Q: What does r²SCAN give for Ag4GeP10 in R3m (at 300 K) (remark: metallic, and in good metals electrons carry most of the heat; the lattice part leaves out scattering by electrons, so may be too high)?
A: The lattice thermal conductivity κL of an individual 100 nm crystallite along the a axis is 1.3 W/mK, the grain-interior phonon thermal conductivity parallel to b at 100 nm grain size is 1.3 W/mK and the κL along c in a single 100 nm grain is 1.1 W/mK.

Task: estimate the r²SCAN+rVV10 result for Sr2Mg2Sb3 in C2/m (at 300 K).
Answer: lattice thermal conductivity κL of an individual 100 nm crystallite along the a axis 1.4 W/mK, grain-interior phonon thermal conductivity parallel to b at 100 nm grain size 2.0 W/mK and κL along c in a single 100 nm grain 1.5 W/mK

Task: estimate the r²SCAN result for PdMgTeO6 in P-31c (at 300 K).
Answer: lattice thermal conductivity κL of an individual 100 nm crystallite along the a axis 13 W/mK, grain-interior phonon thermal conductivity parallel to b at 100 nm grain size 13 W/mK and κL along c in a single 100 nm grain 4.1 W/mK

Task: estimate the r²SCAN result for Bi4Ni4Ti3 in I-42m (at 300 K).
Answer: lattice thermal conductivity κL of an individual 100 nm crystallite along the a axis 4.0 W/mK, grain-interior phonon thermal conductivity parallel to b at 100 nm grain size 4.0 W/mK and κL along c in a single 100 nm grain 3.4 W/mK

Task: estimate the r²SCAN+U result for Nd2CoPtO6 in P21/c (at 600 K).
Answer: lattice thermal conductivity κL of an individual 100 nm crystallite along the a axis 2.2 W/mK, grain-interior phonon thermal conductivity parallel to b at 100 nm grain size 2.2 W/mK and κL along c in a single 100 nm grain 2.5 W/mK

Q: What does r²SCAN give for AlZn2AgS4 in I-42m (at 300 K)?
A: The lattice thermal conductivity κL of an individual 100 nm crystallite along the a axis is 2.4 W/mK, the grain-interior phonon thermal conductivity parallel to b at 100 nm grain size is 2.4 W/mK and the κL along c in a single 100 nm grain is 1.8 W/mK.

Task: estimate the r²SCAN+rVV10 result for InLuBa2Se5 in Cmc2_1 (at 300 K).
Answer: lattice thermal conductivity κL of an individual 100 nm crystallite along the a axis 2.3 W/mK, grain-interior phonon thermal conductivity parallel to b at 100 nm grain size 0.65 W/mK and κL along c in a single 100 nm grain 0.93 W/mK

Q: What does r²SCAN+U give for Ga2CrMoO6 in C2/c (at 600 K)?
A: The lattice thermal conductivity κL of an individual 100 nm crystallite along the a axis is 5.0 W/mK, the grain-interior phonon thermal conductivity parallel to b at 100 nm grain size is 6.2 W/mK and the κL along c in a single 100 nm grain is 8.7 W/mK.